{"formula": "hydroxylated (111) surface of bixbyite-type Y2O3 with a bridging OH coverage of 3.1 nm⁻²", "case": "surface Y atom (bonded to 5 O, and to F and O of the adsorbate; 1.6 Å below the adsorbate-free surface's top heavy atom) beside the adsorbed product of the step OH* + CF3COOH → O2CCF3* + H2O, coverage 0.52 per nm²", "xc": "r2SCAN ΔSCF on r2SCAN+rVV10 geometries", "remark": "its lab check passed, but had no case like this; the product may have lower forms; less sure for a transition metal in a compound", "XPS chemical shift of Y 3d5/2 from the substrate component [eV]": 0.27, "initial-state contribution to the Y 3d5/2 core-level shift relative to the substrate peak [eV]": 0.26, "final-state term of ΔE_B(Y 3d5/2) relative to the substrate peak [eV]": 0.01}